Computed values

According to HSE06 on r2SCAN geometries, an excess Ni atom in non-crystalline ZrO2 (charge +2, mean over cells) (remark: not checked against measurements; a learned potential made the glass; a lower path may be missing) has an effective migration barrier over 10 Å, measured from the lowest site of 3.09 eV.
According to DFT-PBEsol, N-vacancy-assisted migration of N-site F in c-BN (path: the lowest for long-range travel, charge +3) (remark: the pair may not be bound; a rival form or path lies close; not checked against measurements) has a ΔV_m (> 0 if the migration barrier rises under compression) of 3.0 Å3, a rate of change of the diffusion barrier with equibiaxial tensile strain in the (001) plane, lowest value over orientations of -331 meV/%, a strain derivative of the migration barrier for biaxial strain in the (001) plane (tensile positive), maximum over orientations of 81 meV/%, a minimum strain derivative of the migration barrier over orientations, uniaxial stress along [110] (tensile strain positive) of -338 meV/% and a max. dE_m/dε over orientations (uniaxial stress ∥ [110], tensile ε > 0) of 74 meV/%.
According to CCSD(T)//ωB97X-D3(BJ), the gas-phase dissociative ionization e⁻ + PMe2(NHtBu) → PMe2⁺ + NHtBu + 2 e⁻ (remark: not checked against measurements) has a minimum energy thermochemically required for the reaction at 0 K of 11.21 eV.
At the RPBE on r2SCAN+rVV10 geometries level, a shorted capacitor of polar (Pca21) HfO2 (001) between Pt(111) electrodes (8 cation planes thick, fcc Pt strained to fit the film, abrupt single-domain model, polarization counted from cubic fluorite) (remark: the same calculation in r2SCAN+rVV10 missed its lab check; the electrode is strained by up to 6.2%; an electrode reconstructed; includes any change in the interface's bonding) shows a Φ_n(P away from electrode) − Φ_n(P toward electrode) of -0.54 eV.